formula & system & theory & remark & common logarithm of the reaction probability per surface collision from the gas phase at 300 °C, layer blocking not included \\
\hline
CH$_{3}$CH(CH$_{3}$)OH(a) → CH$_{3}$CH(CH$_{3}$)O(a) + H(a) on the Mo(110) surface with a preadsorbed oxygen density of 10.7 atoms/nm² & 1.12 nm² surface supercell & harmonic transition-state theory on RPBE//rev-vdW-DF2 & the layer has a lower arrangement that the search missed; any barrier to entering the layer is left out; may be too fast, as any rise to the separated fragments isn't counted & -8.0 \\
reaction Ru(C6H6)(chd)* → Ru(cyclo[CH2CHCHCHCHCH])(C6H6)* + H* on Ru(0001) precovered with 7.5 CO per nm² & 1.59 nm² cell, chd: 1,3-cyclohexadiene & harmonic transition-state theory on optB88-vdW//rev-vdW-DF2 & the same calculation in rev-vdW-DF2 missed its lab check on clean surfaces' barriers; any barrier to entering the layer is left out; may be too fast, as any rise to the separated fragments isn't counted & 0.0 \\
the reaction Nb(CH3)3Cl2* → Nb(CH2)(CH3)2Cl2* + H* on Si-terminated NbSi2(10-12) precovered with 7.8 Cl per nm² & 1.53 nm² cell & harmonic transition-state theory on RPBE//rev-vdW-DF2 & the layer has a lower arrangement that the search missed; the surface itself rearranges; the layer rearranges into a higher form than its reference, and a lower one may exist; may be too fast, as any rise to the separated fragments isn't counted & -48.9 \\
reaction Al(CH3CH(CH2)CH3)3* → Al(CH3CH(CH2)CH3)2* + CH3CH(CH2)CH3* on Al-terminated RuAl(100) precovered with 1.2 dmbd per nm² & 1.61 nm² cell, dmbd: 2,3-dimethylbutadiene & harmonic transition-state theory on r2SCAN+rVV10//rev-vdW-DF2 & the same calculation in rev-vdW-DF2 missed its lab check on clean surfaces' barriers; any barrier to entering the layer is left out; may be too fast, as any rise to the separated fragments isn't counted & -8.2 \\
the reaction SiH3CH3* → CH3* + SiH3* on Ni/Si-terminated NiSi(111) precovered with 6.9 Cl per nm² & 1.16 nm² cell & harmonic transition-state theory on RPBE//rev-vdW-DF2 & the barrier may be too high, as the path starts above the reactants' lowest state; the saddle has no imaginary mode on a rigid slab; the layer rearranges into a higher form than its reference, and a lower one may exist & -31.4 \\
reaction Ir(C2H4)2(Cp)* → Ir(cyclo[CCHCHCHCH])(C2H4)2* + H* on Ir(111) precovered with 5.0 O per nm² & 1.61 nm² surface supercell & harmonic transition-state theory on RPBE//rev-vdW-DF2 & the barrier may be too low, as DFT didn't follow the whole path; any barrier to entering the layer is left out; no saddle, as the path falls straight to the products; may be too fast, as any rise to the separated fragments isn't counted & -13.1 \\
reaction Si3H8* → SiH3SiH2* + SiH3* on Ni-terminated δ-Ni2Si(100) (axes b < a < c) precovered with 5.7 CO per nm² & 1.05 nm² surface supercell & harmonic transition-state theory on optB88-vdW//rev-vdW-DF2 & the same calculation in rev-vdW-DF2 missed its lab check on clean surfaces' barriers; the barrier may be too high, as the path starts above the reactants' lowest state & -3.0 \\
the reaction (CH3)2NNH2* → N(CH3)2* + NH2* on Rh(111) precovered with 9.9 CO per nm² & 1.01 nm² cell & harmonic transition-state theory on r2SCAN+rVV10//rev-vdW-DF2 & the same calculation in rev-vdW-DF2 missed its lab check on clean surfaces' barriers; the surface itself rearranges; the energy of spin polarization is rev-vdW-DF2's; the layer rearranges into a higher form than its reference, and a lower one may exist; any barrier to entering the layer is left out; the saddle is mainly another motion than the bond's breaking; the slab's lower magnetic state isn't used; may be too fast, as any rise to the separated fragments isn't counted & -2.7 \\
reaction Cu(P(CH3)3)(acac)* → Cu(CH3C(O)CHC(CH2)O)(P(CH3)3)* + H* on Al-terminated θ-CuAl2(001) precovered with 2.7 CH3CH(CH2)CH3 per nm² & 1.83 nm² cell, acac: acetylacetonate & harmonic transition-state theory on rev-vdW-DF2 & this method missed its lab check on clean surfaces' barriers; the surface itself rearranges; the layer rearranges into a higher form than its reference, and a lower one may exist; the search may have missed a lower arrangement of the layer; may be too fast, as any rise to the separated fragments isn't counted & 0.0 \\
reaction Co(iPr-amd)2* → Co(CH3CH(CH2)NC(CH3)NCH(CH3)CH3)(iPr-amd)* + H* on Co/Si-terminated CoSi(100) precovered with 2.6 CH3 per nm² & 1.56 nm² cell, iPr-amd: N,N'-diisopropylacetamidinate & harmonic transition-state theory on RPBE//rev-vdW-DF2 & may be too fast, as any rise to the separated fragments isn't counted; may be bound too weakly, as this method favours another spin & -31.5 \\
surface reaction SiH$_{2}$Cl$_{2}$* → SiH$_{2}$Cl* + Cl* on silicon-terminated NiSi$_{2}$(111) precovered with 1.7 PF$_{3}$/nm² & 1.15 nm² surface supercell & harmonic transition-state theory on r2SCAN+rVV10//rev-vdW-DF2 & the same calculation in rev-vdW-DF2 missed its lab check on clean surfaces' barriers; any barrier to entering the layer is left out; only an estimate, as no saddle converged & -5.6 \\
reaction Al(N(CH3)2)3* → Al(N(CH3)2)2* + N(CH3)2* on Al/Sc-terminated Al3Sc(111) precovered with 2.0 Me-amd per nm² & 2.03 nm² cell, Me-amd: N,N'-dimethylacetamidinate & harmonic transition-state theory on RPBE//rev-vdW-DF2 & may be too fast, as any rise to the separated fragments isn't counted & -24.4 \\